Simulation summary

compound	system	theory	remark	reaction energy of the conversion [eV]
bare monoclinic HfO2(-111)	reaction Hf* + WCl6(g) → [1 W in Hf's place, with 2 Cl adsorbed]* + HfCl4(g) at a top Hf atom (originally bonded to 6 O), 1.31 nm² cell	rev-vdW-DF2//r²SCAN+rVV10	not checked against measurements	-1.79
bare wz-ZnO(10$\bar{1}$0)	reaction Zn* + BBr3(g) → [1 B in Zn's place, with 1 Br adsorbed]* + ZnBr2(g) at a top Zn atom (originally bonded to 3 O), 1.34 nm² cell	r²SCAN+rVV10	not checked against measurements	-3.74